Simulation summary

amorphous gallium zinc oxide with an atomic Ga:Zn ratio of 1:5, H atom (neighbours Zn at 1.61 Å (which has 3 O), Zn at 1.71 Å (5 O); nearest O at 2.49 and 2.53 Å) at interstitial H (charge -1; as H on metal; nearest metals Zn at 1.6 Å, Zn at 1.7 Å, Zn at 2.7 Å, Zn at 2.9 Å and Zn at 3.0 Å); r2SCAN (remark: such values missed their lab check, which had only other elements; a learned potential made the glass; usually not the lowest form at this charge; includes a lasting rearrangement of the glass); C_Q(²H) 0.082 MHz; electric-field-gradient (EFG) asymmetry η 0.19
amorphous In-Ga-Zn-O (In:Ga:Zn = 1:4:1), H atom (neighbours Ga at 1.63 Å (which has 3 O), Ga at 1.82 Å (4 O); nearest O at 2.50 and 2.65 Å) at an O vacancy holding two H (charge +2; as one H on metal and a hydroxyl; the missing O was bonded to 3 Ga and 1 Zn; nearest metals Ga at 1.8 Å, Ga at 2.0 Å, Ga at 2.4 Å, Zn at 2.7 Å and Ga at 3.5 Å); HSE06 on r²SCAN geometries (remark: such values missed their lab check, which had only other elements; a learned potential made the glass); C_Q(²H) 0.086 MHz; electric-field-gradient (EFG) asymmetry η 0.20
amorphous In-Ga-Zn-O (In:Ga:Zn = 3:2:1), H atom (neighbours Ga at 1.79 Å (which has 4 O), In at 2.02 Å (5 O); nearest O at 2.49 and 2.56 Å) at an O vacancy holding one H (charge +1; as H on metal; the missing O was bonded to 1 In, 1 Ga and 1 Zn; nearest metals Ga at 1.8 Å, In at 2.1 Å, Zn at 2.3 Å, Ga at 3.1 Å and In at 3.7 Å); LAK on r²SCAN geometries (remark: such values missed their lab check, which had only other elements; a learned potential made the glass); C_Q(²H) 0.038 MHz; electric-field-gradient (EFG) asymmetry η 0.74
amorphous In-Ga oxide (In:Ga = 1:5), H atom (of a hydroxyl; nearest O at 0.999 and 1.70 Å; its O has Ga at 1.87 Å (which has 4 O), In at 2.19 Å (5 O)) at interstitial H (charge +1; as a hydroxyl; nearest metals Ga at 2.4 Å, In at 2.6 Å, Ga at 2.7 Å, Ga at 2.9 Å and Ga at 3.0 Å); HSE06 on r²SCAN geometries (remark: such values missed their lab check, which had only other elements; a learned potential made the glass); C_Q(²H) 0.195 MHz; electric-field-gradient (EFG) asymmetry η 0.15
amorphous indium gallium oxide with an atomic In:Ga ratio of 1:2, H atom (neighbours Ga at 1.61 Å (which has 3 O); nearest O at 2.71 and 2.76 Å) at an O vacancy holding one H (charge -1; as H on metal; the missing O was bonded to 3 Ga; nearest metals Ga at 1.9 Å, Ga at 2.1 Å, Ga at 2.4 Å, Ga at 2.7 Å and Ga at 3.4 Å); HSE06 on r²SCAN geometries (remark: such values missed their lab check, which had only other elements; a learned potential made the glass; it may ionize in a larger cell; metals trap two of the electrons, and in HSE06 such forms are almost never as stable as charge +1); C_Q(²H) 0.065 MHz; electric-field-gradient (EFG) asymmetry η 0.14